First-principles data

HSE06 predicts that trigonal Ba₃Lu₂WO₉ (space group No. 164) has a calculated minimum direct band gap of 3.84 eV, a calculated SOC-corrected band gap of 3.71 eV and a calculated direct gap E_g,dir with spin-orbit coupling included of 3.71 eV. HSE06 predicts that tetragonal NaAlPo₂ (space group No. 140) has a calculated minimum direct band gap of 1.47 eV, a calculated SOC-corrected band gap of 0.86 eV and a calculated direct gap E_g,dir with spin-orbit coupling included of 0.86 eV. HSE06 gives orthorhombic LaMnInTe₃ (space group No. 63) a calculated minimum direct band gap of 1.54 eV and a calculated SOC-corrected band gap of 1.42 eV. HSE06 predicts that orthorhombic FrZnVF₆ (space group No. 74) has a calculated minimum direct band gap of 3.73 eV and a calculated SOC-corrected band gap of 3.71 eV. HSE06 predicts that monoclinic AgHgSbSe₂ (space group No. 11) has a calculated minimum direct band gap of 0.74 eV, a calculated SOC-corrected band gap of 0.34 eV and a calculated direct gap E_g,dir with spin-orbit coupling included of 0.72 eV. HSE06 predicts that Hg(SeH)I (space group R3m) has a calculated minimum direct band gap of 0.58 eV, a calculated SOC-corrected band gap of 0.28 eV and a calculated direct gap E_g,dir with spin-orbit coupling included of 0.28 eV. HSE06 gives rhombohedral Tl₂TiTeO₆ (space group No. 146) a calculated minimum direct band gap of 2.08 eV, a calculated SOC-corrected band gap of 2.05 eV and a calculated direct gap E_g,dir with spin-orbit coupling included of 2.05 eV. r2SCAN+U predicts that monoclinic Sr₃Fe₂IrO₉ (space group No. 12) has a calculated minimum direct band gap of 0.37 eV and a calculated SOC-corrected band gap of 0.23 eV.